Calculated properties

Boltzmann equation in PET-MAD, on a structure that the potential relaxed and DFT didn't predicts that CdSiSb2 [I-42d, tetragonal] (temperature: 300) has a direction-averaged lattice thermal conductivity at 300 K from the phonon BTE with a machine-learning interatomic potential of 7.87 W/m·K, a lattice thermal conductivity along the most conductive direction at 300 K from the Boltzmann transport equation with a machine-learned potential of 8.03 W/m·K, a lattice thermal conductivity along the least conductive direction at 300 K (BTE, machine-learned potential) of 7.55 W/m·K, a ratio of maximum to minimum directional lattice thermal conductivity at 300 K from the Boltzmann transport equation with a machine learning interatomic potential of 1.06, an average isotopically pure lattice thermal conductivity at 300 K (BTE, machine-learning potential) of 8.02 W/m·K and a mean ratio of phonon linewidth to phonon frequency at 300 K from the Boltzmann equation with MLIP force constants of 0.73 %.
Boltzmann equation in PET-OMat, on a structure that the potential relaxed and DFT didn't gives HoCuO2 [P6_3/mmc, hexagonal] (temperature: 300) a direction-averaged lattice thermal conductivity at 300 K from the phonon BTE with a machine-learning interatomic potential of 17.93 W/m·K, a lattice thermal conductivity along the most conductive direction at 300 K from the Boltzmann transport equation with a machine-learned potential of 21.51 W/m·K, a lattice thermal conductivity along the least conductive direction at 300 K (BTE, machine-learned potential) of 16.14 W/m·K, a ratio of maximum to minimum directional lattice thermal conductivity at 300 K from the Boltzmann transport equation with a machine learning interatomic potential of 1.33, an average isotopically pure lattice thermal conductivity at 300 K (BTE, machine-learning potential) of 18.04 W/m·K and a mean ratio of phonon linewidth to phonon frequency at 300 K from the Boltzmann equation with MLIP force constants of 1.96 %.
Boltzmann equation in PET-MAD, on a structure that the potential relaxed and DFT didn't gives ordered Hg0.5Cd0.5AsP [P4_1, tetragonal] (temperature: 300) a direction-averaged lattice thermal conductivity at 300 K from the phonon BTE with a machine-learning interatomic potential of 0.86 W/m·K, an average isotopically pure lattice thermal conductivity at 300 K (BTE, machine-learning potential) of 0.86 W/m·K, a mean ratio of phonon linewidth to phonon frequency at 300 K from the Boltzmann equation with MLIP force constants of 2.42 %, a κ_C/(κ_P + κ_C) at 300 K (phonon BTE, ML potential) of 9.07 %, a 4-phonon scattering normalised by total scattering for heat-transporting modes at 300 K (phonon Boltzmann equation, MLFF) of 11.0 % and a phonon mean-free-path at a normalised accumulated thermal conductivity of 0.5 at 300 K (Peierls–Boltzmann equation, ML interatomic potential) of 51.5 nm.
Boltzmann equation in PET-OMat, on a structure that the potential relaxed and DFT didn't predicts that CuVO2 [R-3m] (temperature: 300) has a direction-averaged lattice thermal conductivity at 300 K from the phonon BTE with a machine-learning interatomic potential of 16.73 W/m·K, a lattice thermal conductivity along the most conductive direction at 300 K from the Boltzmann transport equation with a machine-learned potential of 23.08 W/m·K, a lattice thermal conductivity along the least conductive direction at 300 K (BTE, machine-learned potential) of 13.55 W/m·K, a ratio of maximum to minimum directional lattice thermal conductivity at 300 K from the Boltzmann transport equation with a machine learning interatomic potential of 1.70, an average isotopically pure lattice thermal conductivity at 300 K (BTE, machine-learning potential) of 16.82 W/m·K and a mean ratio of phonon linewidth to phonon frequency at 300 K from the Boltzmann equation with MLIP force constants of 6.56 %.
Boltzmann equation in PET-MAD, on a structure that the potential relaxed and DFT didn't gives MgAl2SiN4 [Cmc2_1, orthorhombic] (temperature: 300) a direction-averaged lattice thermal conductivity at 300 K from the phonon BTE with a machine-learning interatomic potential of 105.14 W/m·K, a lattice thermal conductivity along the most conductive direction at 300 K from the Boltzmann transport equation with a machine-learned potential of 116.32 W/m·K, a lattice thermal conductivity along the least conductive direction at 300 K (BTE, machine-learned potential) of 95.34 W/m·K, a ratio of maximum to minimum directional lattice thermal conductivity at 300 K from the Boltzmann transport equation with a machine learning interatomic potential of 1.22, an average isotopically pure lattice thermal conductivity at 300 K (BTE, machine-learning potential) of 109.24 W/m·K and a mean ratio of phonon linewidth to phonon frequency at 300 K from the Boltzmann equation with MLIP force constants of 0.29 %.
Boltzmann equation in PET-MAD, on a structure that the potential relaxed and DFT didn't gives Lu2Br5F [C2, monoclinic] (temperature: 300) a direction-averaged lattice thermal conductivity at 300 K from the phonon BTE with a machine-learning interatomic potential of 0.59 W/m·K, a lattice thermal conductivity along the most conductive direction at 300 K from the Boltzmann transport equation with a machine-learned potential of 0.70 W/m·K, a lattice thermal conductivity along the least conductive direction at 300 K (BTE, machine-learned potential) of 0.52 W/m·K, a ratio of maximum to minimum directional lattice thermal conductivity at 300 K from the Boltzmann transport equation with a machine learning interatomic potential of 1.33, an average isotopically pure lattice thermal conductivity at 300 K (BTE, machine-learning potential) of 0.59 W/m·K and a mean ratio of phonon linewidth to phonon frequency at 300 K from the Boltzmann equation with MLIP force constants of 3.20 %.
Boltzmann equation in PET-MAD, on a structure that the potential relaxed and DFT didn't predicts that KGa4AlSnP6 [P3m1] (temperature: 300) has a direction-averaged lattice thermal conductivity at 300 K from the phonon BTE with a machine-learning interatomic potential of 13.07 W/m·K, a lattice thermal conductivity along the most conductive direction at 300 K from the Boltzmann transport equation with a machine-learned potential of 17.88 W/m·K, a lattice thermal conductivity along the least conductive direction at 300 K (BTE, machine-learned potential) of 3.46 W/m·K, a ratio of maximum to minimum directional lattice thermal conductivity at 300 K from the Boltzmann transport equation with a machine learning interatomic potential of 5.16, an average isotopically pure lattice thermal conductivity at 300 K (BTE, machine-learning potential) of 13.80 W/m·K and a mean ratio of phonon linewidth to phonon frequency at 300 K from the Boltzmann equation with MLIP force constants of 0.60 %.
Boltzmann equation in PET-OMat, on a structure that the potential relaxed and DFT didn't gives iron orthotantalate (FeTaO4) [Cmmm, orthorhombic] (temperature: 300) a direction-averaged lattice thermal conductivity at 300 K from the phonon BTE with a machine-learning interatomic potential of 12.91 W/m·K, a lattice thermal conductivity along the most conductive direction at 300 K from the Boltzmann transport equation with a machine-learned potential of 20.46 W/m·K, a lattice thermal conductivity along the least conductive direction at 300 K (BTE, machine-learned potential) of 6.17 W/m·K, a ratio of maximum to minimum directional lattice thermal conductivity at 300 K from the Boltzmann transport equation with a machine learning interatomic potential of 3.32, an average isotopically pure lattice thermal conductivity at 300 K (BTE, machine-learning potential) of 12.93 W/m·K and a mean ratio of phonon linewidth to phonon frequency at 300 K from the Boltzmann equation with MLIP force constants of 2.79 %.